Simulation summary

K2RbFrCl4 [P2/m] (using the CsRbK2Cl4 cell parameters) was studied in HSE06 hybrid DFT, where its calculated band gap equals 6.00 eV.
Within r2SCANh, dimagnesium silicate [P-3m1] is found to have a calculated band gap of 6.51 eV. In experiments on Mg2SiO4 (forsterite, Pnma), the band gap is 8.4 eV (single crystal).
Within DFT (PBEsol), ordered MnGaAl0.5In0.5 [Pmm2] (Pmm2 ordering, 100% unlike pairs) is found to have a calculated band gap of 0.00 eV.
cesium trichlorovanadate(II) [P63/mmc] (under biaxial strain of +1.5% in the (0001) plane, other dimensions fixed) was studied in HSE06 hybrid DFT (remark: doubtful: the run may have ended in a false, metastable or unconverged electronic or spin state), where its calculated band gap equals 0.00 eV.